- Mn$_5$NiRhPd (space group Immm, no. 71): DFT-r2SCAN bulk modulus 128 GPa
- ThGeO4 (space group I41/amd): DD-r2SCANH with spin-orbit coupling excess of the least direct gap over the band gap by DD-r2SCANH 0.04 eV
- PdTcBr$_6$ (space group R3, no. 146): DFT-HSE06 computed least direct gap 1.77 eV
- CrMn (space group P4/nmm): DFT-r2SCAN largest atomic moment 3.72 μB, magnetisation 0.00 T, size of the spin polarisation at Fermi level 0.0 %